Calculated properties

crystal, system, method, remark, result
InSb2Te4, "ultrathin sheet, bilayer, parallel stacking, Te over Te", r2SCAN+D3(BJ), doubtful, DOS within ~0.2 eV of EF 0.488 states/eV per atom
MnSeTe, ultrathin sheet, r2SCAN+rVV10+SOC, -, DOS within ~0.2 eV of EF 0.342 states/eV per atom; highest spin moment of any atom 3.483 μB; largest absolute orbital contribution to an atom's magnetic moment 0.039 μB
Mn2SSe2, ultrathin sheet, r2SCAN meta-GGA, -, DOS within ~0.2 eV of EF 0.280 states/eV per atom; degree of spin polarisation around EF 99.99 %; highest spin moment of any atom 4.014 μB